crystal	case	method	max. bond angle Cl-Si-F [deg]	smallest Cl–Si–I bond angle [deg]	max. bond angle Cl-Si-I [deg]	fluorine–silicon–iodine angle [deg]
gaseous SiFCl2I⁻	doublet, anion of: dichlorofluoroiodosilane	ωB97X-D3(BJ)	102	101	152	95